{"formula": "2H-tungsten disulfide", "sg": "No. 194", "case": "tungsten on the sulfur site (WS)", "xc": "r2SCAN+rVV10 with HSE06 band edges", "remark": "further charges may be stable", "zero phonon line (electron capture at charge +1) [eV]": 0.98, "relaxation energy (electron capture at charge +1) [eV]": 0.11, "mean phonon energy (electron capture at charge +1) [meV]": 19, "emission peak if radiative (electron capture at charge +1) [eV]": 0.87, "emission width at 300 K (electron capture at charge +1) [eV]": 0.18}
{"formula": "Mg1 O4 Sb2", "sg": "No. 135", "case": "fluorine-on-oxygen substitution (FO), site 8h at 0.13 0.4 0, in the growth that favours it most", "xc": "r2SCAN with HSE06 band edges", "formation energy with Fermi level in mid gap [eV]": 0.23}
{"formula": "Hg1 Mg2 Se3", "sg": "No. 9", "xc": "r2SCAN+rVV10", "rms displacement at 298 K (Se, a) [Å]": 0.127, "rms displacement at 298 K (Se, b) [Å]": 0.126, "rms displacement at 298 K (Se, c) [Å]": 0.128}
{"formula": "Cd1 In4 P4 Se1", "sg": "No. 160", "xc": "HSE06 + spin-orbit coupling", "undoped conductivity over relaxation time (a, 600 K) [×10¹⁸ per Ω m s]": 2.2e-05, "undoped conductivity over relaxation time (c, 600 K) [×10¹⁸ per Ω m s]": 1.9e-05}
{"formula": "Al1 Cr1 Mo1", "sg": "No. 107", "xc": "r2SCAN + spin-orbit coupling", "orbital moments (spins along c, Mo) [μB]": 0.002, "orbital moments (spins along a, Mo) [μB]": 0.005, "orbital moments (spins along a, Cr) [μB]": -0.003}
{"formula": "2D heterostructure SnS/BiITe", "xc": "r2SCAN+rVV10 with HSE06 band edges", "electron barrier from the lower sheet into the upper [eV]": 1.740}
{"formula": "V3Cr2Ru", "sg": "P4/mmm", "xc": "r2SCAN + spin-orbit coupling", "orbital moments (spins along c, Cr) [μB]": -0.004, "orbital moments (spins along c, Ru) [μB]": 0.020, "orbital moments (spins along a, Cr) [μB]": -0.003, "orbital moments (spins along a, Ru) [μB]": 0.017}
{"formula": "Hf3 N2 O3", "sg": "No. 8", "case": "niobium-on-hafnium substitution (NbHf), site 2a at 0.73 0 0.88, in the growth that favours it most", "xc": "r2SCAN with HSE06 band edges", "remark": "further charges may be stable", "formation energy with Fermi level at valence band top (charge +1) [eV]": -1.86, "formation energy with Fermi level at valence band top (charge 0) [eV]": 1.48, "formation energy with Fermi level at valence band top (charge -1) [eV]": 5.02, "formation energy with Fermi level at valence band top (charge -2) [eV]": 9.12, "formation energy with Fermi level at valence band top (charge -3) [eV]": 13.17}
{"formula": "Pnma BiCuS2 (100) covered by I-42d ZnSnSb2 (110)", "xc": "r2SCAN+rVV10 with HSE06 band edges", "remark": "this method missed its lab check", "conduction offset (film less substrate) [eV]": 0.15}
{"formula": "Lu1 Te2 Tl1", "sg": "No. 166", "case": "tellurium vacancy defect (VTe)", "xc": "HSE06", "remark": "further charges may be stable", "transition level above valence band (+2/+1) [eV]": 0.13, "transition level below conduction band (+2/+1) [eV]": 0.83, "transition level above valence band (+1/0) [eV]": 0.34, "transition level below conduction band (+1/0) [eV]": 0.62}
{"formula": "Ca1 Pt2 Si2 Zn1", "sg": "No. 164", "xc": "r²SCAN", "field gradient Vzz (Pt) [×10²¹ V/m²]": 14.6, "field gradient's asymmetry (Pt)": 0.00}
{"formula": "Fddd BaAu2P4(001) on P42/nmc ZrO2(100)", "xc": "r2SCAN+rVV10 with HSE06 band edges", "valence offset (film less substrate) [eV]": 3.60, "conduction offset (film less substrate) [eV]": -1.34}
{"formula": "C16H20Gd2O20S2", "sg": "P-1", "xc": "r2SCAN + spin-orbit coupling", "orbital moments (spins along [1 −0.87 0.29], Gd) [μB]": 0.014, "orbital moments (spins along [1 0.98 −0.89], Gd) [μB]": 0.014}
{"formula": "C2 Li1 Mn1 O6", "sg": "No. 2", "case": "at 300 K", "xc": "r2SCAN+U", "heat capacity weighted anharmonic linewidth percent of frequency": 3.2}
{"formula": "tetragonal germanium phosphide", "xc": "r²SCAN", "daylight through a 10 nm film [%]": 25}
{"formula": "Ag3 Au1 Pt3", "sg": "No. 176", "xc": "r²SCAN", "field gradient Vzz (Pt) [×10²¹ V/m²]": -3.94, "field gradient's asymmetry (Pt)": 0.54, "field gradient Vzz (Au) [×10²¹ V/m²]": 7.63, "field gradient's asymmetry (Au)": 0.00}